1T-NbSe2 was studied in GFN1-xTB (tight binding), where its near-Fermi-level density of states (DOS, window half-width ≈ 0.2 eV) equals 1.207 states/eV per atom, its average Fermi velocity equals 2.066 10⁵ m/s, its Hill-averaged shear modulus G_H equals 29.12 GPa, its VRH Young's modulus equals 76.94 GPa, its elastic stiffness coefficient c11 equals 98.89 GPa and its elastic stiffness coefficient c12 equals 33.35 GPa. Within GGA-PBEsol, L11 NiCu (R-3m) (remark: doubtful) is found to have a near-Fermi-level density of states (DOS, window half-width ≈ 0.2 eV) of 0.839 states/eV per atom, a near-E_F spin polarization of -23.68 %, a highest spin magnetic moment among all atomic sites of 0.183 Bohr magnetons, a mean ρ_0 × λ over crystal directions of 7.463 10⁻¹⁶ Ω m² and a ρ_0λ within the basal plane of 6.420 10⁻¹⁶ Ω m². Within GGA-PBE, CoAg intermetallic (P-6m2, no. 187) (uniaxially strained by -1.2% along [1-100]) is found to have a near-Fermi-level density of states (DOS, window half-width ≈ 0.2 eV) of 1.039 states/eV per atom, an average Fermi velocity of 3.258 10⁵ m/s, a near-E_F spin polarization of -71.24 % and a highest spin magnetic moment among all atomic sites of 1.820 Bohr magnetons. TlGaSb2 (P4/mmm) (on the lattice of TlGaBi2) was studied in GGA-PBE, where its near-Fermi-level density of states (DOS, window half-width ≈ 0.2 eV) equals 0.599 states/eV per atom. Within PW91, the tantalum molybdenum sulfide TaMoS4 (Cm, no. 8) ((100) biaxial strain, ε = +0.75%) is found to have a near-Fermi-level density of states (DOS, window half-width ≈ 0.2 eV) of 0.445 states/eV per atom. the rhenium molybdenum oxide ReMoO6 (P4/mmm, no. 123) ((001) biaxial strain, ε = +2.4%) was studied in GGA-PBE, where its near-Fermi-level density of states (DOS, window half-width ≈ 0.2 eV) equals 0.168 states/eV per atom, its strain energy per atom equals 28.33 meV per atom and its mean in-plane stress σ_∥ (positive = tensile) equals 12.97 GPa. Within PBE+D3(BJ), LiMg2 (P-3m1) (+1.5% uniaxial strain along [11-20]) is found to have a near-Fermi-level density of states (DOS, window half-width ≈ 0.2 eV) of 0.421 states/eV per atom. Ni6SiSe2 (I4mm, no. 107) was studied in GGA-PBE, where its near-Fermi-level density of states (DOS, window half-width ≈ 0.2 eV) equals 0.559 states/eV per atom. WNbMo2 intermetallic (P2/m, no. 10) was studied in revPBE, where its near-Fermi-level density of states (DOS, window half-width ≈ 0.2 eV) equals 0.460 states/eV per atom and its average Fermi velocity equals 7.505 10⁵ m/s. the holmium arsenide HoAs (Fm-3m, no. 225) ((110) biaxial strain, ε = +1.5%) was studied in revTPSS (remark: not the ground state; doubtful), where its near-Fermi-level density of states (DOS, window half-width ≈ 0.2 eV) equals 0.488 states/eV per atom and its near-E_F spin polarization equals -64.73 %. MgZnSeTe (R3m) was studied in LDA (VWN), where its near-Fermi-level density of states (DOS, window half-width ≈ 0.2 eV) equals 0.192 states/eV per atom and its average Fermi velocity equals 4.576 10⁵ m/s. the manganese selenide MnSe (Fm-3m, no. 225) was studied in r²SCAN, where its near-Fermi-level density of states (DOS, window half-width ≈ 0.2 eV) equals 0.073 states/eV per atom, its near-E_F spin polarization equals 19.62 % and its highest spin magnetic moment among all atomic sites equals 4.530 Bohr magnetons.